Computed values

* KAlSb4 (space group Pnma), temperature: 600, bands: hse06, carriers: electrons, doping: 19: strained cells' stresses (r²SCAN+rVV10) longitudinal elastic stiffness given to AMSET 50 GPa
* TlAgBi2Se4 (space group R-3m), temperature: 600, bands: hse06, carriers: electrons, doping: 19: strained cells' stresses (r²SCAN+rVV10) longitudinal elastic stiffness given to AMSET 76 GPa
* Sn4Te3Se (space group Pm), temperature: 900, bands: hse06, carriers: electrons, doping: 19: strained cells' stresses (r²SCAN+rVV10) longitudinal elastic stiffness given to AMSET 49 GPa
* Se2S (space group P2/c), temperature: 900, bands: hse06, carriers: electrons, doping: 19: strained cells' stresses (r²SCAN) longitudinal elastic stiffness given to AMSET 20 GPa
* Cu4MgNb2Te8 (space group I-4m2), temperature: 600, carriers: holes, doping: 19: r2SCAN meta-GGA longitudinal elastic stiffness given to AMSET 38 GPa
* PbMoO4 (space group I41/amd), temperature: 900, bands: hse06, carriers: electrons, doping: 19: strained cells' stresses (r²SCAN) longitudinal elastic stiffness given to AMSET 91 GPa
* Pb2UO2(PO4)2 (space group P-1): strained cells' stresses (r²SCAN) longitudinal elastic stiffness given to AMSET 76 GPa
* Sc2TeS2 (space group Immm), temperature: 300, bands: hse06, carriers: electrons, doping: 19: strained cells' stresses (r²SCAN+rVV10) longitudinal elastic stiffness given to AMSET 103 GPa